Computed values

Fe6Co5NiPt2 in Amm2; EAM (force field); shear sound speed (polycrystalline): 2.565 km/s; elastic Debye temperature θ$_{D}$: 380.2 K
BaLaPd$_{2}$Ga$_{2}$ in P$\bar{3}$m1; MS0; D(E) averaged from about 0.4 eV below to about 0.4 eV above E$_{F}$: 0.775 states/eV per atom
AgAl5 in P3m1, In substituting for Al (site 6 of 10), 1 in 40; PET-MAD-S 1.6 (machine-learned potential); ΔE$_{sub}$: 0.63 eV
Ba$_{4}$Te$_{2}$PS$_{7}$ in Cm, pair in the middle configuration; MACE-MPA-0 (machine-learned potential); E$_{int}$ of the pair (< 0 for attraction): -0.531 eV
LiNbO3-type MgTiO3 in R3c, Ga substituting for Ti, 1 in 8; r²SCAN; unit-cell edge length a: 5.067 angstrom; lattice parameter c: 13.74 angstrom; mean dopant–neighbour distance over the 3 closest atoms: 1.933 angstrom; volumetric strain based on volume per atom: -0.071 %
Pd$_{2}$CuAl$_{3}$ in P$\bar{3}$m1; PET-OMat-S (machine-learned potential); K$_{0}$: 138 GPa
WMoVSe$_{6}$ in Cm, atomically thin sheet, 2-layer slab; rVV10; D(E) averaged from about 0.2 eV below to about 0.2 eV above E$_{F}$: 0.237 states/eV per atom; spin polarization near the Fermi level: -36.95 %; maximum local spin moment: 0.682 μB
MoVPtWSe$_{8}$ in P2; MS2; theoretical bandgap: 0.00 eV
chalcopyrite-ordered InGaAs$_{2}$(110) surface, 6.2 Å thin film; HSE; theoretical bandgap: 1.00 eV; vs experiment: bulk Ga0.5In0.5As (alloy, F-43m): band gap 0.75 eV
Ga3PAs2 in C222, neutral As vacancy (site 1 of 3), 24-atom cell, from the pure elements; SevenNet-l3i5 (machine-learned potential); defect formation energy: 2.64 eV
MgPtNiAl in F$\bar{4}$3m; r²SCAN+rVV10; formation energy: -0.70 eV atom⁻¹
KNaPtAs$_{2}$ in Cmcm; HSE; theoretical bandgap: 1.10 eV
MgYNi2Ga2 in P-3m1, (11-20) surface, 6.2 Å film; SevenNet-l3i5 (machine-learned potential); surface energy per unit area: 0.99 J/m2
scheelite-type ScVO4 in I41/a, (001) surface, 13.2 Å film; PBEsol+U; surface energy per unit area: 0.64 J/m2
TiNb$_{7}$(100) surface in I4/mmm, 11.5 Å thin film; HSEsol; work function: 4.74 eV
NbMo4 in I4/m, Hf substituting for Nb, 1 in 5; PET-OMAD-S (machine-learned potential); ΔE$_{sub}$: 0.01 eV
NbMoSi in Pnma; GGA-PBEsol; lowest ω$_{opt}$(Γ) (< 0 if imaginary): 108.4 cm⁻¹
BaScZn$_{2}$(110) surface in P4/mmm, 5.0 Å thin film; r²SCAN; D(E) averaged from about 0.2 eV below to about 0.2 eV above E$_{F}$: 0.880 states/eV per atom
MgCu$_{2}$SnTe$_{4}$ in I$\bar{4}$2m, Nb$_{\mathrm{Sn}}$, substitution level 1/4; GGA-PBEsol (remark: doubtful: the moment doesn't fit the electron count, so bands are partly filled on this k-mesh); theoretical occupied-unoccupied gap: 0.000 eV
thortveitite (Sc$_{2}$Si$_{2}$O$_{7}$), As$_{\mathrm{Sc}}$, substitution level 1/8; HSE; theoretical largest E$_{g}$ near the Fermi energy: 5.356 eV; theoretical occupied-unoccupied gap: 5.356 eV
SrZrF$_{6}$ in Fm$\bar{3}$m; GGA-PBEsol; atomic volume: 21.5 Å³ per atom
AuAg$_{4}$Zn$_{4}$ in I4/mmm; SevenNet-0 (machine-learned potential); lowest ω$_{opt}$(Γ) (< 0 if imaginary): 35.54 cm⁻¹
LiF$_{2}$H in R$\bar{3}$m, v$_{\mathrm{H}}^{×}$, 32-atom simulation cell, with respect to the elemental phases; GGA-PBEsol; defect formation energy: 4.17 eV
Pb$_{4}$SnSe$_{2}$Te$_{3}$(100) surface in I4mm, 6.7 Å thin film; HSEsol; theoretical direct band gap: 0.961 eV